| compound | space group | system | functional | remark | result |
|---|---|---|---|---|---|
| CoCu₅Al | R3m | - | PBEsol | - | magnetization M 0.22 μB/atom |
| (101) MgHf₂Ir₃ surface | P4/mmm | film thickness 9.0 Å | WC | - | work function Φ 3.81 eV |
| TiRh₂Al₃ | - | (110) thin film, ≈8-Å-thick layer with the outermost Al substituted by Ru, indices in the ordered crystal's lattice basis | PBEsol | - | density of electronic states g(E) within roughly 0.2 eV on either side of the Fermi level 1.024 states/eV per atom; spin polarization near the Fermi level -4.77 % |
| Sn₃Si₄C₃ | Cm | neutral Si-site vacancy (next to 3 Si), 30-atom cell, μi = μi(pure element) | PBEsol | - | formation energy 0.94 eV |
| (112̄0) BaIrPdO₆ surface | P312 | film thickness 7.8 Å | PBEsol | - | largest atomic spin magnetic moment 0.457 μB |
| ScPt₂Si₂ | P4/nmm | - | MS0 | - | density of electronic states g(E) within roughly 0.2 eV on either side of the Fermi level 0.459 states/eV per atom |
| Sr2PtPd3 | R-3m | Ni substituting for Pt, 1 in 4 | BEEF-vdW | - | density of electronic states g(E) within roughly 0.4 eV on either side of the Fermi level 0.479 states/eV per atom |
| (001) YTaN₂O surface | Pnma | film thickness 11.0 Å | HSE06 | - | ionisation energy 5.57 eV |
| stannite Cu2ZnGeSe4 | I-42m | Mn substituting for Zn, 1 in 4 | MS0 | doubtful: it includes the strain energy of another functional's geometry | energy of substitution -0.14 eV |
| Sn₃Sb₂As | I4/mmm | neutral Sn-on-As antisite, 30 atoms/cell | HSE06 | - | density of electronic states g(E) within roughly 0.4 eV on either side of the Fermi level 0.390 states/eV per atom |
| Ba2TaS2Se2 | I4/mmm | (100) surface, 7.2 Å film | PBEsol | - | surface energy 0.61 J/m2 |
| CaTlBr₃ | P2₁/m | - | HSE06 | - | electron effective mass 0.59 m₀ |
| SnGeBi₄Te₈ | - | isolated sheet | r2SCAN | - | electron affinity χ 4.23 eV |
| Mg₄La₂PtPd | Amm2 | Y at the La position (next to 10 Mg and 3 Pd), substitution level 1/6 | HSE06 | - | energy of substitution 0.11 eV |
| Cu11Sb3 | Pm | neutral Sb vacancy (site 1 of 3), 28-atom cell, Cu-rich | HSE06 | doubtful: it includes the strain energy of another functional's geometry | formation energy 1.29 eV |
| Mg2Sc3Pd3 | P63/mcm | Ti substituting for Sc, 1 in 12 | HSE06 | - | density of electronic states g(E) within roughly 0.4 eV on either side of the Fermi level 0.600 states/eV per atom |
| Ag₂BaFeV₂O₈ | P3̄m1 | - | PBEsol | - | density of electronic states g(E) within roughly 0.4 eV on either side of the Fermi level 0.252 states/eV per atom; spin polarization near the Fermi level -98.87 %; largest atomic spin magnetic moment 3.525 μB |
| (001) AuCu₃In surface | Imma | film thickness 6.4 Å | optPBE-vdW | doubtful: it includes the strain energy of another functional's geometry | surface energy 1.10 J/m2 |
| (112̄0) FrLuSe₂ surface | R3̄m | film thickness 4.1 Å | r2SCAN+rVV10 | - | ionisation energy 5.07 eV |
| beta-SeO2 | Pmc21 | As substituting for Se (site 1 of 2), 1 in 8 | rVV10 | doubtful: the moment doesn't fit the electron count, so bands are partly filled on this k-mesh | net spin magnetization integrated over the cell 0.875 μB; largest atomic spin magnetic moment 0.162 μB |
| MgC2 | P42/mnm | Bi substituting for Mg, 1 in 16 | MACE-MPA-0 (machine-learned potential) | doubtful: the cell isn't fully relaxed | energy of substitution 3.80 eV |
| MnGa₂ | P4/mmm | Mo at the Mn position, 12.5% Mo-doped | r2SCAN | - | unit cell dimension a 4.351 Å; c-axis length 2.651 Å; mean dopant–neighbour distance over the 10 closest atoms 2.612 Å; atomic volume change ΔΩ/Ω0 2.637 % |
| (100) Pu₂Ni₂In surface | P4/mbm | film thickness 14.2 Å | PBEsol | not the ground state | density of electronic states g(E) within roughly 0.2 eV on either side of the Fermi level 3.325 states/eV per atom; spin polarization near the Fermi level 83.84 %; largest atomic spin magnetic moment 4.924 μB |
| In₄Se₃S | P2/m | isolated sheet, 1-layer-thick film | r2SCAN+rVV10 | - | electron effective mass 0.21 m₀ |
| MgCdSeTe | Cc | - | r2SCAN | - | formation energy per atom -0.95 eV per atom |
| Mg2Eu | - | (10-10) film, about 11 Å thick | BEEF-vdW | - | work function Φ 3.16 eV |
| FeCoNi₂ | P4/mmm | neutral Fe-on-Ni antisite, 32-atom cell, μi = μi(pure element) | PET-OMat-S (machine-learned potential) | - | formation energy 0.33 eV |
| Cr2AlC | R3m | (11-20) surface, 7.0 Å film | PBEsol | - | magnetization M 0.42 μB/atom |
| Hf₂SSe₃ | P2₁/m | isolated sheet, 1-layer-thick film | rVV10 | - | formation energy per atom -1.28 eV per atom |
| (001) ZrBi surface | P4/nmm | film thickness 6.3 Å | SG4 | - | density of electronic states g(E) within roughly 0.2 eV on either side of the Fermi level 0.743 states/eV per atom |
| (001) Y₂GaTe surface | Cmcm | film thickness 4.1 Å | HSE06 | doubtful: it includes the strain energy of another functional's geometry | surface energy 0.98 J/m2 |
| CsCl-type ruthenium aluminide | - | Cu at the Al position, substitution level 1/16 | r2SCAN+SOC | - | energy of substitution 2.39 eV |